Within r2SCAN, the (001) surface of MnFe2B4 (space group Immm) (ending in Fe over B) is found to have an isotropic part of the surface stress tensor (positive for tension) of 2.3 N/m.

an YWB4(100) slab (space group Pbam, No. 55) (B (out of YWB) termination above B, YW (out of YWB), B, B, B, B, YWB, B, B, YWB and B) was studied in r2SCAN, where its isotropic part of the surface stress tensor (positive for tension) equals 1.2 N/m.